Formula; Symmetry; Method; Reflectance (λ = 450 nm) [%]; Reflectance (λ = 550 nm) [%]; Reflectance (λ = 633 nm) [%]; Reflectance (λ = 650 nm) [%]
MgIn4Sn; P-6m2; r2SCAN meta-GGA; 91; 91; 90; 90
Pt8In2Sb; P4/mmm; r2SCAN meta-GGA; 65; 66; 69; 68
La3IrIn; Cmmm; r2SCAN meta-GGA; 48; 52; 53; 53
Y2Cu2Al; P4/mbm; r2SCAN meta-GGA; 50; 49; 56; 57
Rh5IrB4; C2/m; r2SCAN meta-GGA; 45; 51; 58; 59
LaRhZnSi2; I-4m2; r2SCAN meta-GGA; 48; 47; 46; 47
Zr3Pd2Al7; R-3m; r2SCAN meta-GGA; 52; 52; 53; 54
Li7Ge2; Cmmm; r2SCAN meta-GGA; 47; 52; 50; 49